Simulation summary

## Ru substituting for Ni at the Σ5 (210)[001] symmetric tilt grain boundary in fluorite NiSi2, substitutional at the most open Ni site, one solute per 1.30 nm²
r2SCAN results
remark: not checked against measurements
segregation energy relative to a substitutional site in bulk NiSi2 (negative = favorable segregation): -0.33 eV

## Sb substituting for Si at the metastable form of the coincidence interface of Si-terminated NiSi2(111) with N-terminated TiN(111), areal solute density 1/0.88 nm⁻², commensurate 7:12 surface cells, θ = 10.9°, ε(TiN) = -2.8%, -2.8%
RPBE results
remark: not checked against measurements; an idealized interface, with no sites tried inside the TiN; the clean interface may be only metastable
min E_seg vs. substitutional solute in bulk NiSi2 (E_seg < 0: segregation favored): -1.10 eV

## As substituting for Si at the coincidence interface of Si-terminated NiSi2(111) with Si-terminated 3C-SiC(111), substituting for Si 1.0 Å from the interface plane, one solute atom per 1.13 nm², matched at 9:13 surface cells, rotated by 13.9°, SiC strained by 2.9% and 2.9%
r2SCAN results
remark: not checked against measurements; an idealized interface, with no sites tried inside the SiC
segregation energy relative to a substitutional site in bulk NiSi2 (negative = favorable segregation): -0.42 eV

## Sb incorporated on the Si sublattice where Si-terminated NiSi2(111) meets Ta-terminated WC-type TaN(0001) in a coincidence lattice, areal solute density 1/0.88 nm⁻², commensurate 7:12 surface cells, θ = 10.9°, ε(TaN) = -1%, -1%
RPBE results
remark: not checked against measurements; an idealized interface, with no sites tried inside the TaN
min E_seg vs. substitutional solute in bulk NiSi2 (E_seg < 0: segregation favored): -0.85 eV